optB88-vdW run on Pt2Ag in P-3m1, (10-10) surface, 11.9 Å film finished: electronic DOS in a window of about ±0.2 eV centered on the Fermi energy = 1.025 states/eV per atom
DFT-PBEsol run on Hf2ZrVN4 in R3m, (11-20) surface, 4.7 Å film finished: electronic DOS in a window of about ±0.2 eV centered on the Fermi energy = 0.613 states/eV per atom